Crystal  Symmetry  Case  observed  Functional  Remark  Result
YAgS2  C2  (100) surface, 16.6 Å film  -  TASK  -  electron affinity 3.77 eV
tetragonal Pb2AlHf5  I4/mcm  (101) facet, 7.4 Å film  -  r2SCAN  -  density of states within about 0.2 eV of the Fermi level 0.752 states/eV per atom
orthorhombic stannic oxide  Pnma  -  SnO2 (phase not stated): band gap = 3.6 eV (bulk, approximate)  PBEsol+D3  -  calculated band gap 1.01 eV
tetragonal Bi2O2ClBr  P4mm  2D sheet, 2 layers  -  rev-vdW-DF2  doubtful  hole mass (harmonic mean over directions) 1.171 m_e
CsLaTe2  R-3m  neutral La vacancy, 28-atom cell, from the pure elements  -  PBEsol  -  formation energy 7.51 eV
monoclinic AlB2P2As  P21  neutral B vacancy (V(B)) (next to 4 P), 48-atom cell, from the pure elements  -  BEEF-vdW  doubtful: it includes the strain energy of another functional's geometry  formation energy 2.01 eV
monoclinic SnPbCa2O6  P21/c  (010) facet, 5.8 Å film  -  HSE06  -  ionization energy 6.69 eV
hexagonal cesium manganese tribromide  P63/mmc  (10-10) facet, 19.6 Å film  -  PBEsol  not the ground state  net magnetic moment 1.00 μB/atom
PtTe5  P2/m  (100) surface, 5.1 Å film  -  HISS  -  work function 5.41 eV
hexagonal Mn3Ge  P63/mmc  In substitutional on Ge (In(Ge)), 25% In  -  optB86b-vdW  -  density of states within about 0.4 eV of the Fermi level 1.294 states/eV per atom; spin polarisation near the Fermi level 40.42 %; net spin moment of the cell 16.51 μB; largest spin moment on one atom 1.430 μB
monoclinic Sn2AgAs3  Cc  (010) facet, 6.4 Å film  -  HSE06  doubtful: it includes the strain energy of another functional's geometry  surface energy 0.53 J/m2
monoclinic sodium thiocarbonate  C2/c  neutral S on the C site (S(C)), 36-atom cell, from the pure elements  -  HSE06  doubtful: it includes the strain energy of another functional's geometry  formation energy -0.13 eV
skutterudite rhodium triphosphide  -  -  a = 7.995 Å (skutterudite, 298 K)  r2SCAN  -  lattice constant a 8.027 Å
rhombohedral Hg3CdS2Te2  R3m  (11-20) facet, 10.9 Å film  -  rMS-RPBEl  -  ionization energy 5.16 eV
monoclinic V2BeO6  C2  neutral native vanadium interstitial, 36-atom cell  -  r2SCAN  -  calculated gap between filled and empty levels 0.266 eV
tetragonal ordered HgSe0.4Te0.6  I-4m2  (100) facet, 6.8 Å film  -  PBEsol+D3(BJ)  -  electron affinity 4.11 eV
monoclinic Al2Si2O7  P21/c  (010) facet, 9.3 Å film  -  MS0  -  ionization energy 8.02 eV
tetragonal SnZn8Sr4GeSi6  I-42m  -  -  PET-OMAD-S (machine-learned potential)  -  transverse speed of sound in a polycrystal 2.509 km/s; elastic Debye temperature 310.3 K
monoclinic Sn2AlHf5  C2/c  neutral Sn vacancy (V(Sn)), 32-atom cell  -  HISS  -  density of states within about 0.4 eV of the Fermi level 0.632 states/eV per atom
hexagonal RuTiP  P-62m  (10-10) facet, 10.7 Å film  -  HSE06  -  density of states within about 0.2 eV of the Fermi level 0.453 states/eV per atom
monoclinic InSc4Y2N7  C2/m  neutral Sc vacancy (V(Sc)) (site 1 of 2), 42-atom cell  -  r2SCAN+rVV10  doubtful: the moment doesn't fit the electron count, so bands are partly filled on this k-mesh  calculated widest gap near the Fermi level 1.175 eV; calculated gap between filled and empty levels 0.000 eV
tetragonal UNI  P4/nmm  2D sheet, 1 layer  -  HSE06+D3(BJ)  -  ionization energy 4.88 eV
monoclinic Cr2MnAg2S6  C2/m  (110) facet, 10.1 Å film  -  WC  -  electron affinity 4.80 eV
La2AsTe  R-3m  neutral Te-on-As antisite, 28-atom cell  -  rMS-RPBEl  -  density of states within about 0.4 eV of the Fermi level 0.427 states/eV per atom